Computed values

- rhombohedral B$_{2}$AsSb (space group R3m): PET-MAD-S 1.6 (machine-learned potential) volume 15.9 Å³ per atom
- tetragonal ordered Mg$_{0.5}$Zn$_{0.5}$O (space group P4/mmm), under biaxial strain of +0.8% in the (110) plane: rigid-ion Morse (force field) energy relative to the unstrained cell 1.194 meV/atom, mean in-plane stress, positive in tension 2.519 GPa